DFT results

| Compound | Symmetry | System | Theory | Remark | Substitution energy E_sub [eV] |
|---|---|---|---|---|---|
| ordered Ga0.75Al0.25As0.75Sb0.25 | P3m1 | Si(Ga) (site 3 of 3), sublattice concentration 1/12 | PW91 | doubtful: it includes the strain energy of another functional's geometry | 1.24 |